{"formula": "FeCrSiGe", "sg": "P21", "case": "+0.5% biaxial strain in the (100) plane", "xc": "DFT (LDA)", "magnetization M [μB/atom]": 0.40}
{"formula": "IrNi₃Si₄", "sg": "Pm", "xc": "SevenNet-0 (machine-learned potential)", "bulk modulus [GPa]": 175}
{"formula": "cubic double perovskite Sr₂GaTaO₆", "xc": "PET-OMat-S (machine-learned potential)", "remark": "without LO-TO splitting", "highest phonon wavenumber at q = 0 (without LO–TO splitting) [cm^-1]": 833}
{"formula": "YInN₂", "sg": "R-3m", "xc": "LDA (VWN)", "conduction-band effective mass [m₀]": 0.19}
{"formula": "Fe2PCl", "sg": "P4mm", "case": "+2% uniaxial strain along [110]", "xc": "rev-vdW-DF2", "mean strain normal to the load axis [%]": -0.356}
{"formula": "GaLuO₃", "sg": "R3c", "xc": "DFT-PBEsol", "isotropic shear modulus μ (Hill approximation) [GPa]": 68.79, "Young's modulus (Voigt–Reuss–Hill average) [GPa]": 179.8, "elastic stiffness constant C11 [GPa]": 309.1, "elastic stiffness constant C12 [GPa]": 164.5, "elastic stiffness constant C13 [GPa]": 90.73}
{"formula": "YCI", "case": "2D sheet", "xc": "DFT-PBEsol", "DOS near EF (about ±0.2 eV) [states/eV per atom]": 0.273}
{"formula": "BaBiO₂Cl", "sg": "Cmcm", "case": "ε_biax = -1% in the (001) plane", "xc": "PBE+D4", "remark": "doubtful", "conduction-band effective mass [m₀]": 0.73}
{"formula": "In₂AlAs₂Bi", "sg": "P3m1", "case": "P = 3 GPa", "xc": "DFT (LDA)", "DOS near EF (about ±0.2 eV) [states/eV per atom]": 0.111}
{"formula": "BaSr₂Hf₃O₉", "sg": "P-3m1", "xc": "DFT-PBEsol", "remark": "doubtful", "formation energy per atom [eV/atom]": -3.39}
{"formula": "Sn2SiGe3", "sg": "Imm2", "case": "+1% biaxial strain in the (001) plane, other dimensions held", "xc": "DFT-PBEsol", "DOS near EF (about ±0.2 eV) [states/eV per atom]": 0.066, "energy difference ΔE with respect to the unstrained lattice [meV/atom]": 1.949, "direction-averaged in-plane stress σip (positive for tension) [GPa]": 1.294}
{"formula": "Hg₂MgTe₃", "sg": "P3m1", "xc": "AM05", "remark": "doubtful: the k-mesh, or the interpolation on it, may be too coarse", "elastic stiffness constant C44 [GPa]": 9.47, "Poisson's ratio (Voigt–Reuss–Hill average)": 0.355, "polycrystalline P-wave velocity [km/s]": 2.920, "transverse acoustic velocity vT in polycrystalline form [km/s]": 1.384, "Debye temperature from elastic constants [K]": 141.1}
{"formula": "K3CO3F", "sg": "R-3c", "case": "-1% biaxial strain in the (10-10) plane", "xc": "DFT-PBE", "c-axis length [Å]": 16.26, "crystallographic density Dx [g/cc]": 2.427, "average nearest-neighbor distance [Å]": 1.965, "shortest bond length from C to its first coordination sphere [Å]": 1.303, "maximum distance from C to its first-shell neighbors [Å]": 1.304, "relative change in the (10-10) interplanar spacing [%]": 0.856, "experiment": "unstrained K3CO3F (R-3c): a = 7.418, c = 16.392 Å"}
{"formula": "GeS", "case": "2D sheet, biaxially strained in plane by +2%", "xc": "DFT-PBE", "average nearest-neighbor distance [Å]": 2.418, "height difference Δz between the highest and lowest atoms [Å]": 2.550, "shortest bond length from S to its first coordination sphere [Å]": 2.418, "maximum distance from S to its first-shell neighbors [Å]": 2.489}
{"formula": "Ru₄PbSi₃", "sg": "R3", "xc": "rSCAN", "formation energy per atom [eV/atom]": -0.23}
{"formula": "Zr4AlN3", "sg": "P63/mmc", "case": "on the lattice of Ti4AlN3", "xc": "DFT-PBE", "DOS near EF (about ±0.4 eV) [states/eV per atom]": 0.220}